Compound & Symmetry & System & Functional & Remark & Enthalpy of formation [eV/atom] \\
\hline
Ga3AlN3Sb & Pm, #6 & - & WC & doubtful: it includes the strain energy of another functional's geometry & -0.29 \\
Hg2Zn2Se3Te & C2, #5 & - & PET-OMAD-S (machine-learned potential) & - & -0.38 \\
ZrTaCSn & P3m1, #156 & ordered P3m1 structure with 33% unlike-atom pairs & BLYP & doubtful: it includes the strain energy of another functional's geometry & -0.50 \\
PbCdZnSe3 & P3m1, #156 & - & DFT-PBEsol & - & -0.45 \\
Cu6InSn & P-6m2, #187 & - & hybrid DFT (HSE06) & - & -0.06 \\
MgInCl5 & Immm, #71 & - & DFT-PBEsol & - & -1.31 \\
TiV2CrN4 & Cmmm & - & RPA@PBEsol & doubtful: it includes the strain energy of another functional's geometry & -1.02 \\
Sr4CuAuBi2 & P4/mmm, #123 & - & PBEsol+D3(BJ) & - & -0.67 \\
Y4IrSe3 & Cmmm, #65 & - & DFT (r2SCAN) & - & -1.78 \\
Rb2Ag2HfTe4 & C2/m, #12 & - & DFT (r2SCAN) & - & -0.85 \\
Mg4Pt3Cd & P4/mmm, #123 & - & vdW-DF-cx & doubtful: it includes the strain energy of another functional's geometry & -0.66 \\
ZrAgSn & P-62m & - & N12 & - & -0.30 \\
MgHgCdTe3 & P3m1, #156 & - & DFT (LDA) & doubtful: it includes the strain energy of another functional's geometry & -0.43 \\
GaAlNSb & Pmn2_1, #31 & - & DFT (LDA) & doubtful: it includes the strain energy of another functional's geometry & -0.25 \\
Cs3RuO4 & I4/mmm, #139 & - & DFT-PBEsol & - & -1.29 \\
LiSeAsTe & Cm, #8 & - & optPBE-vdW & - & -0.43 \\